Compound & System & Method & Remark & Gain ΔN$_{s}$ in sphere-integrated s-state occupation, referenced to the same atom in the defect-free system \\
\hline
amorphous InGaZnO4 of low density (5.24 g/cm³) & Zn atom (with a share of the trapped electrons; neighbours O at 1.92 and 2.05 Å; H at 1.81 Å; nearest metal In at 2.54 Å; 1.25 Å from the defect) at an O vacancy with one H 2.5 Å away (charge -1; as H on metal; the missing O was bonded to 1 In and 2 Zn; the metals nearest to the vacant site are Zn at 1.2 Å, In at 1.9 Å, Zn at 2.8 Å, Ga at 3.1 Å and Ga at 3.4 Å) & DFT-r2SCAN & a learned potential made the glass; metals trap two of the electrons, and in HSE06 such forms are almost never as stable as charge +1 & 0.06 \\
amorphous InGaZnO_x (In/Ga/Zn molar ratio 1/4/1) & Ga atom (with a share of the trapped electrons; neighbours O at 1.90, 1.91 and 1.97 Å; nearest metal In at 2.93 Å; 3.04 Å from the defect) at interstitial H (charge -1; as a hydroxyl; nearest metals Ga at 2.4 Å, In at 2.7 Å, Ga at 3.0 Å, Ga at 3.3 Å and Ga at 3.4 Å) & DFT-r2SCAN & a learned potential made the glass; metals trap two of the electrons, and in HSE06 such forms are almost never as stable as charge +1; includes a lasting rearrangement of the glass & 0.06 \\
amorphous InGaZnO_x (In/Ga/Zn molar ratio 2/3/1) & In atom (with a share of the trapped electrons; neighbours O at 2.11, 2.17 and 2.20 Å; nearest metal In at 2.98 Å; 2.42 Å from the defect) at interstitial H (charge -1; as a hydroxyl; nearest metals Zn at 2.2 Å, In at 2.4 Å, In at 2.6 Å, In at 2.8 Å and Ga at 3.3 Å) & DFT-r2SCAN & a learned potential made the glass; metals trap two of the electrons, and in HSE06 such forms are almost never as stable as charge +1 & 0.21 \\
amorphous-phase Ga$_{2}$O$_{3}$ & Ga atom (with a share of the trapped electrons; neighbours O at 1.95, 1.97 and 1.98 Å; nearest metal Ga at 2.47 Å; 2.58 Å from the defect) at interstitial H (charge -1; as a hydroxyl; nearest metals Ga at 2.4 Å, Ga at 2.4 Å, Ga at 2.6 Å, Ga at 2.6 Å and Ga at 2.6 Å) & DFT-r2SCAN & a learned potential made the glass; metals trap two of the electrons; includes a lasting rearrangement of the glass & 0.12 \\